PBEsol+D3(BJ) predicts that a 2D slab of Ga5InTe4S2 [Cm] (3-layer slab) (remark: doubtful) has a valence band maximum below the vacuum level of 5.11 eV.

HISS gives the (100) surface of NaMg2AlS4 [I-42m] (6.0 Å film) a valence band maximum below the vacuum level of 6.77 eV.

HSE06 hybrid DFT gives the Rb4CsI5 (11-20) surface [R-3m] (5.2 Å thin film) a valence band maximum below the vacuum level of 6.11 eV.

DFT-LDA gives a 2D slab of ZrS2Br2 [P-1] (4-layer slab) (remark: doubtful: the cell may not be fully relaxed) a valence band maximum below the vacuum level of 6.18 eV.